Calculated properties

Crystal & System & Functional & Remark & ΔE$_{seg}$ from a substitutional site in bulk TiN (negative = attractive) [eV] \\
\hline
Cl substituting for N at the Σ5 (210)[001] symmetric tilt grain boundary in rock-salt TiN & substituting on the most compressed N site, one solute atom per 0.80 nm² & r2SCAN meta-GGA & not checked against measurements; may not be fully relaxed & 0.15 \\